Computed values

formula  symmetry  functional  calculated band gap [eV]
In₂Zn₂As₂SeS  Pm  hybrid DFT (HSE06)  0.97